DFT results

r2SCAN+U, by a search for non-collinear orders gives rhombohedral Fe2O6W (R3m) a net magnetic moment (non-collinear calculation) of 0.00 μB per formula unit.